Calculated properties

| compound | system | method | remark | infrared intensity gained (per cell, as that of one line of the same height) [km/mol] |
|---|---|---|---|---|
| (101) surface of α-cristobalite SiO₂ with 4.9 Q³ silanols/nm² | gain peak (mostly the bend of OH bonded to Si) in the infrared difference spectrum (after less before, reacting groups only, field normal to the surface, 20 cm-1 line width) of the step Ge-O-H* + Hf(NMe2)4 → Ge-O-Hf(NMe2)3* + HNMe2 (earlier: GeCl4 binds at O-H and loses Cl as HCl, then H2O replaces the grafted group's Cl with OH, releasing HCl (three times)), lateral cell size 1.6 nm² | r2SCAN+rVV10 | not checked against measurements; the product may have lower forms | 90 |
| pristine Si(001)(2×1) | gain peak (mostly the Si-H stretch of SiH bonded to three Si) in the infrared difference spectrum (after less before, reacting groups only, field normal to the surface, 20 cm-1 line width) of the step SiH3CH3(g) → SiH2CH3* + H* (at neighbouring atoms of two dimers in one row (bare Si and bare Ge)), lateral cell size 2.4 nm² | r2SCAN+rVV10 | not checked against measurements; the product may have lower forms | 11 |